Simulation summary

formula; system; functional; remark; Arrhenius activation energy for reaction from the adsorbed state (250 °C) [eV]; log10 of the pre-exponential factor for the reaction from the adsorbed state in s⁻¹ at 250 °C; log k (base 10, k in s⁻¹) for the surface reaction from the adsorbed state at 250 °C; log10 kr (reverse reaction, kr in s⁻¹) at 250 °C; Ea,des of the gaseous product at 250 °C (Arrhenius) [eV]; log10 of the pre-exponential of the product desorption step in s⁻¹ at 250 °C
methylated a-SiO2 slab modeling SiOCH, bearing 2.8 Si-CH3 groups and 1.4 OH groups per nm²; "reaction O-H* + CoCp2 → O-Co(C5H5)* + CpH (CoCp2 = bis(cyclopentadienyl)cobalt) at a full inhibitor layer of (dimethylamino)trimethylsilane (bound by SiMe3(NMe2) + H* → SiC3H9* + C2H7N; 0.7 per nm²), in-plane cell area 1.45 nm², pressure of the gas 10 Pa"; transition-state theory on r2SCAN+rVV10; "not checked against measurements; one patch of a glass that a learned potential made; the slab may have a lower form; with estimated vibrations"; 1.61; 12.1; -3.5; 7.0; 1.13; 19.2